Simulation summary

formula & symmetry & case & functional & remark & result & expt. \\
\hline
ZrRh5In4 & P4/mmm & (110) surface, 9.2 Å film & PET-OMAD-S (machine-learned potential) & - & surface energy 1.2 J m⁻² & - \\
GaAlBAs$_{3}$ & Imm2, #44 & neutral vacancy on the Ga sublattice, 54-atom cell, from the pure elements & PBEsol+D3(BJ) & doubtful: it includes the strain energy of another functional's geometry & E$_{f}$ 2.4 eV & - \\
Ir$_{2}$Pt & Cmcm, #63 & (010) facet, 11.6 Å film & DFT-PBEsol & - & surface energy 2.5 J m⁻² & - \\
ErPdGa & Pnma, #62 & - & DFT-PBEsol & - & density of states N(E) averaged over approximately E$_{F}$ ± 0.4 eV 1.979 states/eV per atom; spin polarization near E$_{F}$ -74.82 %; largest local magnetic moment (spin contribution) 2.532 μ_B & - \\
NbCo3Al2 & P4/mmm & Ga substituting for Al, 1 in 8 & r²SCAN+rVV10 & - & energy of substitution 0.6 eV & - \\
Ti3In & Pm-3m & neutral Ti-on-In antisite, 32-atom cell, In-rich & MS-B86bl & doubtful: it includes the strain energy of another functional's geometry & E$_{f}$ 1.1 eV & - \\
RhAu2Zn3 & P4/mmm & - & DFT-HSE06 & - & single-crystal elastic constant C33 162.3 GPa; single-crystal elastic constant C44 58.65 GPa; Hill-averaged Poisson ratio 0.348; longitudinal sound velocity v$_{l}$ (polycrystalline) 3.938 km/s; v$_{t}$ (polycrystal) 1.902 km/s; Debye temperature derived from elastic moduli 257.7 K & - \\
Nb$_{2}$CuAl$_{3}$ & R$\bar{3}$m, #166 & Si-for-Al substitution, 1 in 12 & DFT-PBEsol & - & calculated highest occupied to lowest unoccupied eigenvalue gap 0.000 eV & - \\
Cd5SSeTe3 & R3m & - & DFT-r2SCAN & - & electron effective mass m* 0.10 m_e & - \\
Zn2SeTe & P3m1 & neutral Te interstitial, 36-atom cell & PBE0 & - & calculated maximum bandgap in the neighbourhood of the Fermi energy 2.339 eV; calculated highest occupied to lowest unoccupied eigenvalue gap 2.339 eV & undoped ZnSe0.5Te0.5 (alloy, F-43m): band gap 2.3 eV \\
LaPd$_{2}$Al$_{4}$Si & P4/nmm, #129 & Cu-for-Si substitution, 1 in 4 & DFT-r2SCAN & doubtful & energy of substitution 1.2 eV & - \\
ordered Hf$_{0.5}$Ti$_{0.5}$In$_{0.5}$Al$_{0.5}$ & I4/mmm, #139 & - & DFT-PBEsol & - & longitudinal sound velocity v$_{l}$ (polycrystalline) 4.819 km/s; v$_{t}$ (polycrystal) 2.696 km/s; Debye temperature derived from elastic moduli 339.0 K & - \\
thortveitite-type Ca$_{2}$As$_{2}$O$_{7}$ & C2/m, #12 & (110) facet, 5.5 Å film & DFT-HSE06 & doubtful: the cells may differ in a second way, such as a distortion that only some of them made, so their differences needn't come from the stated change & surface energy 0.6 J m⁻² & - \\
TaNbO$_{5}$ & Cc, #9 & neutral vacancy on the O sublattice (site 5 of 5), 28-atom cell & DFT-r2SCAN & doubtful: two programs disagree under PBEsol & calculated maximum bandgap in the neighbourhood of the Fermi energy 2.482 eV & - \\
CsPrS$_{2}$ & R$\bar{3}$m, #166 & - & PBEsol+SOC & - & net magnetization 0.5 Bohr magnetons per atom & - \\
Hf$_{2}$MnIr & P4/mmm, #123 & (110) facet, 6.7 Å film & DFT-r2SCAN & - & surface energy 1.9 J m⁻² & - \\
VPdS$_{2}$ & P$\bar{6}$m2, #187 & (11$\bar{2}$0) facet, 4.6 Å film & DFT-r2SCAN & - & surface energy 1.1 J m⁻² & - \\
La$_{3}$Rh$_{18}$Ga$_{2}$Si$_{10}$ & C2, #5 & middle pair & rev-vdW-DF2 & doubtful: it includes the strain energy of another functional's geometry & pair binding energy (negative = bound) 0.012 eV & - \\
MoRu$_{3}$Ni$_{2}$ & Amm2, #38 & - & DFT-HSE06 & - & calculated band gap E$_{g}$ 0.0 eV & - \\
Ba$_{2}$Pd$_{4}$Sn$_{3}$Bi & C222, #21 & Ga-for-Sn substitution (5-fold site), 1 in 9 & DFT-r2SCAN & - & density of states N(E) averaged over approximately E$_{F}$ ± 0.4 eV 0.458 states/eV per atom & - \\
MgYRh & Pnma, #62 & - & optB88-vdW & doubtful: it includes the strain energy of another functional's geometry & E$_{f}$ -0.6 eV per atom & - \\
YSeO$_{3}$F & P2$_{1}$/c, #14 & Ga-for-Se substitution, 1 in 4 & vdW-DF-cx & doubtful: it includes the strain energy of another functional's geometry & energy of substitution -0.2 eV & - \\
ordered Hg$_{0.6}$Zn$_{0.4}$Te & C2, #5 & - & DFT-r2SCAN & - & calculated maximum bandgap in the neighbourhood of the Fermi energy 0.317 eV; calculated highest occupied to lowest unoccupied eigenvalue gap 0.317 eV & - \\
Mo3Al2C & P4132 & In substituting for Al, 1 in 8 & OFR2 & - & density of states N(E) averaged over approximately E$_{F}$ ± 0.4 eV 0.656 states/eV per atom & - \\
ordered PbSe$_{0.5}$Te$_{0.5}$ & P4/nmm, #129 & (101) facet, 8.4 Å film & r²SCAN+rVV10 & - & ionization potential 4.6 eV & - \\
CuHg$_{2}$AlTe$_{3}$Se & Pc, #7 & - & DFT-PBEsol & - & CuHg$_{2}$AlTe$_{4}$–CuHg$_{2}$AlSe$_{4}$ mixing energy (Pmn21 endmembers as reference) 11.45 meV per atom & - \\
Ta$_{2}$NbSi$_{3}$C$_{6}$ & P3m1, #156 & N-for-C substitution (site 6 of 6), 1 in 24 & DFT-PBEsol & - & energy of substitution -1.5 eV & - \\
W$_{3}$Mo$_{3}$RuIr & R3, #146 & neutral vacancy on the Ir sublattice, 32-atom cell, from the pure elements & DFT-r2SCAN & - & E$_{f}$ 3.8 eV & - \\
Rh2NiSn & Fm-3m & - & DFT-PBEsol & - & density of states N(E) averaged over approximately E$_{F}$ ± 0.4 eV 1.232 states/eV per atom; spin polarization near E$_{F}$ -44.19 %; largest local magnetic moment (spin contribution) 0.599 μ_B & - \\
Ir2Rh & Immm & - & DFT (LDA) & - & calculated band gap E$_{g}$ 0.0 eV & - \\
ordered In$_{0.8}$Al$_{0.2}$P$_{0.4}$As$_{0.6}$ & P1, #1 & neutral vacancy on the In sublattice (site 2 of 4), 30-atom cell & TASK & doubtful: the moment doesn't fit the electron count, so bands are partly filled on this k-mesh & total spin moment m$_{s}$ of the cell 1.226 μ_B; largest local magnetic moment (spin contribution) 0.291 μ_B & - \\
ordered Sr$_{1.5}$Ca$_{0.5}$Cd$_{2}$P$_{3}$ & Cm, #8 & - & PBEsol+D3(BJ) & doubtful: it includes the strain energy of another functional's geometry & Sr$_{2}$Cd$_{2}$P$_{3}$–Ca$_{2}$Cd$_{2}$P$_{3}$ mixing energy (C2/m endmembers as reference) 8.844 meV per atom & - \\